Simulation summary

Cd₇Si (P4/mmm) | r2SCAN | density of states within about 0.2 eV of the Fermi level: 0.333 states/eV per atom
SnGe (P63/mmc) | LDA | density of states within about 0.2 eV of the Fermi level: 0.526 states/eV per atom
C15 ScIr₂ | WC | density of states within about 0.2 eV of the Fermi level: 0.646 states/eV per atom
RuPtNiAl₃ (P4mm) | PBEsol | density of states within about 0.2 eV of the Fermi level: 0.295 states/eV per atom
palladium monogermanide (PdGe) (P6₃/mmc), initial structure: NiAs type | SCAN | density of states within about 0.2 eV of the Fermi level: 0.382 states/eV per atom | mean Fermi velocity: 8.771 10⁵ m/s
hcp thulium (P6₃/mmc), -3% equibiaxial strain in (0001) | PBE (remark: doubtful: the result may have an error that comes from the set-up or the analysis) | density of states within about 0.2 eV of the Fermi level: 10.28 states/eV per atom | mean Fermi velocity: 0.381 10⁵ m/s | spin polarisation near the Fermi level: -92.97 %
MnFePd3Ni3 (P-4m2), +0.5% uniaxial strain along [110] | LDA | density of states within about 0.2 eV of the Fermi level: 0.783 states/eV per atom | spin polarisation near the Fermi level: -44.55 % | largest spin moment on one atom: 3.429 μB
Ta₂AsP (P6̄m2) | r2SCAN | density of states within about 0.2 eV of the Fermi level: 0.142 states/eV per atom
V2WMo (Fm-3m) | PBEsol | density of states within about 0.2 eV of the Fermi level: 0.686 states/eV per atom | mean Fermi velocity: 6.372 10⁵ m/s | shear modulus (Hill average): 71.12 GPa | Young's modulus (Hill average): 195.2 GPa | elastic constant C11: 410.4 GPa | elastic constant C12: 176.5 GPa
SiSn (I4̄m2), at 6 gigapascals | rSCAN | density of states within about 0.2 eV of the Fermi level: 0.359 states/eV per atom | mean Fermi velocity: 13.19 10⁵ m/s
Ti₂CN (P4/mmm), uniaxial strain ∥ [100]: -1.6% | PBE | density of states within about 0.2 eV of the Fermi level: 0.317 states/eV per atom | mean Fermi velocity: 6.009 10⁵ m/s | energy relative to the unstrained cell: 3.799 meV/atom | uniaxial stress, positive in tension: -7.796 GPa
niobium diselenide (NbSe₂), 2D sheet, uniaxial strain εyy = +1%, y in-plane and ⊥ shortest lattice vector | PBEsol | density of states within about 0.2 eV of the Fermi level: 0.905 states/eV per atom
alpha-TiO (C2/m), +1% biaxial strain in the (001) plane | r2SCAN (remark: doubtful) | density of states within about 0.2 eV of the Fermi level: 0.270 states/eV per atom
Hf₂Ti₃CN₄ (C2/m), +2% equibiaxial strain in (100) | LDA | density of states within about 0.2 eV of the Fermi level: 0.362 states/eV per atom | energy relative to the unstrained cell: 15.97 meV/atom | mean in-plane stress, positive in tension: 12.34 GPa
orthorhombic platinum silicide | PBE | density of states within about 0.2 eV of the Fermi level: 0.244 states/eV per atom | shear modulus (Hill average): 67.84 GPa | Young's modulus (Hill average): 180.1 GPa | Poisson's ratio (Hill average): 0.328 | longitudinal speed of sound in a polycrystal: 4.684 km/s | transverse speed of sound in a polycrystal: 2.372 km/s
chromium metal (Cr) (Fm3̄m) | TPSS | density of states within about 0.2 eV of the Fermi level: 1.730 states/eV per atom | mean Fermi velocity: 3.323 10⁵ m/s | energy relative to the bcc structure: 427.0 meV/atom
InAuO (Cmme), at 9 gigapascals | PBE | density of states within about 0.2 eV of the Fermi level: 0.120 states/eV per atom
Cs₃Rb (Fm3̄m), +1% equibiaxial strain in (111) | PBE | density of states within about 0.2 eV of the Fermi level: 1.088 states/eV per atom | mean Fermi velocity: 4.532 10⁵ m/s
Ru₅Ga₃ (Cmmm) | PBEsol | density of states within about 0.2 eV of the Fermi level: 0.740 states/eV per atom | spin polarisation near the Fermi level: -12.99 % | largest spin moment on one atom: 1.313 μB
Ru₉Rh (P6̄m2) | LDA | density of states within about 0.2 eV of the Fermi level: 0.853 states/eV per atom
PbCrO₃ (Pm3̄m) | PBE (remark: not the ground state) | density of states within about 0.2 eV of the Fermi level: 0.592 states/eV per atom | spin polarisation near the Fermi level: 100 % | largest spin moment on one atom: 1.940 μB; vs lab value: ordered moment 2.1 μB (cubic perovskite, for Cr)
WSnTe₄ (P3m1) | LDA | density of states within about 0.2 eV of the Fermi level: 0.592 states/eV per atom
L12 PdAu3 (Pm-3m), +3% uniaxial strain along [001], other dimensions held | WC (remark: doubtful) | density of states within about 0.2 eV of the Fermi level: 0.326 states/eV per atom
Ti₄Si₃Ge (P2/m), +0.5% equibiaxial strain in (001) | PBE | density of states within about 0.2 eV of the Fermi level: 0.544 states/eV per atom | energy relative to the unstrained cell: 0.164 meV/atom | mean in-plane stress, positive in tension: 0.791 GPa